Computed values

silyl-transfer reaction IrCl(CO)₃ + SiH₄ → Ir(SiH₃)(CO)₃ + HCl in the gas phase
functional: PBE0-D3(BJ)//ωB97X-D3(BJ)
remark: not checked against measurements
TS enthalpy at 298 K relative to separated reactants (singlet pathway, step 2 of 2): 50.6 kJ/mol

the gas-phase oxidative addition CoCl2 + SiH4 → CoH(SiH3)Cl2
functional: PBE0-D3(BJ)//ωB97X-D3(BJ)
remark: the same calculation in ωB97M-V missed its lab check on activation energies; a lower saddle may exist; part of the path wasn't followed, so the barrier may be higher
transition-state enthalpy at 298 K (relative to the separated reactants, sextet path): 358.9 kJ/mol

homogeneous gas-phase protolytic reaction between IrF₆ and N₂H₄ producing Ir(NH₂NH)F₅ and HF
functional: r2SCAN-D4//ωB97X-D3(BJ)
remark: the same calculation in ωB97M-V missed its lab check on activation energies; spin-contaminated; one step's saddle wasn't found in DFT; strong spin-orbit coupling is left out
transition-state enthalpy at 298 K (relative to the separated reactants, doublet path, step 1 of 2): -72.8 kJ/mol

the gas-phase ligand exchange SiBr4 + AlH3 → SiHBr3 + AlH2Br
functional: PBE0-D3(BJ)//ωB97X-D3(BJ)
remark: not checked against measurements
TS enthalpy at 298 K relative to separated reactants (singlet pathway, step 2 of 2): -10.9 kJ/mol

the gas-phase ligand exchange CoCp(CO)2 + AlH3 → CoH(CO)2 + AlH2Cp
functional: PW6B95-D3(BJ)//ωB97X-D3(BJ)
remark: not checked against measurements; one step's saddle wasn't found in DFT
TS enthalpy at 298 K relative to separated reactants (singlet pathway, step 2 of 2): -1.1 kJ/mol

gas-phase ligand exchange TiCpCl3 + AlH3 → TiHCpCl2 + AlH2Cl
functional: PW6B95-D3(BJ)//ωB97X-D3(BJ)
remark: not checked against measurements
TS enthalpy at 298 K relative to separated reactants (singlet pathway, step 2 of 2): -79.4 kJ/mol

ligand exchange between Co(CH₂CHCH₂)(CO)₃ and SiH₃N(CH₃)₂ to give Co(N(CH₃)₂)(CO)₃ and SiH₃CH₂CHCH₂ in the gas phase
functional: ωB97M-V//ωB97X-D3(BJ)
remark: not checked against measurements; part of the path wasn't followed, so the barrier may be higher
298 K enthalpy of the transition structure on the singlet PES relative to infinitely separated reactants: 180.2 kJ/mol

the gas-phase abstraction CoCl2 + SiH3 → CoCl + SiH3Cl
functional: PBE0-D3(BJ)//ωB97X-D3(BJ)
remark: the same calculation in ωB97M-V missed its lab check on activation energies; the saddle lies below the separated products; part of the path wasn't followed, so the barrier may be higher
transition-state enthalpy at 298 K (relative to the separated reactants, triplet path): -130.3 kJ/mol

bimolecular oxidative-addition reaction between Co(CH₂CHCH₂)(CO)₂(g) and H₂(g) producing CoH₂(CH₂CHCH₂)(CO)₂(g)
functional: CCSD(T)//ωB97X-D3(BJ)
remark: the same calculation in ωB97M-V missed its lab check on activation energies; a large T1 diagnostic; its basis overbinds saddles with such heavy atoms, so the barrier is probably too low
TS enthalpy at 298 K relative to separated reactants (singlet pathway, step 2 of 2): 11.6 kJ/mol

vapor-phase conversion of PtCl₂(CO)₂ to Pt(CH₃CH(CH₃)O)Cl(CO)₂ by protonolysis with CH₃CH(CH₃)OH (byproduct HCl)
functional: ωB97M-V//ωB97X-D3(BJ)
remark: this method missed its lab check on activation energies
TS enthalpy at 298 K relative to separated reactants (singlet pathway, step 1 of 2): 79.2 kJ/mol

gas-phase ligand-exchange reaction Co(CH₂CHCH₂)(CO)₃ + BH₃ → CoH(CO)₃ + BH₂CH₂CHCH₂
functional: PBE0-D3(BJ)//ωB97X-D3(BJ)
remark: not checked against measurements
TS enthalpy at 298 K relative to separated reactants (singlet pathway, step 1 of 2): 37.9 kJ/mol

bimolecular oxidative-addition reaction between PtCl₂(CO)(g) and SiH₂Cl₂(g) producing Pt(SiH₂Cl)Cl₃(CO)(g)
functional: PBE0-D3(BJ)//ωB97X-D3(BJ)
remark: the same calculation in ωB97M-V missed its lab check on activation energies; part of the path wasn't followed, so the barrier may be higher
298 K enthalpy of the transition structure on the singlet PES relative to infinitely separated reactants: -25.1 kJ/mol

the gas-phase reaction HfCpCl3 + SiH3OSiOSiH3 → Hf(SiCl(OSiH3)2)CpCl2, second reactant: a molecular model of a twofold Si, which is a silylene; surface modeled: silica
functional: PW6B95-D3(BJ)//ωB97X-D3(BJ)
remark: not checked against measurements; another of the model's groups binds in the highest saddle, which may lie too low
TS enthalpy at 298 K relative to separated reactants (singlet pathway, step 2 of 2): -59.1 kJ/mol

gas-phase ligand exchange Pt(acac)2 + Si2H6 → PtH(acac) + CH3C(O)CHC(CH3)OSiH2SiH3, acac: acetylacetonate
functional: ωB97M-V//ωB97X-D3(BJ)
remark: not checked against measurements
TS enthalpy at 298 K relative to separated reactants (singlet pathway, step 2 of 2): 46.4 kJ/mol

gas-phase reaction MoO2Br2 + Si(OCH3)(OSiH3)3 → MoO(OSi(OSiH3)3)(CH3O)Br2, second reactant: a molecular model of a methoxy group; surface modeled: silica
functional: PW6B95-D3(BJ)//ωB97X-D3(BJ)
remark: not checked against measurements; part of the path wasn't followed, so the barrier may be higher
298 K enthalpy of the transition structure on the singlet PES relative to infinitely separated reactants: 26.6 kJ/mol

the gas-phase ligand exchange HfF4 + SiH2Cl2 → HfHF3 + SiHCl2F
functional: r2SCAN-D4//ωB97X-D3(BJ)
remark: not checked against measurements
TS enthalpy at 298 K relative to separated reactants (singlet pathway, step 1 of 2): 59.7 kJ/mol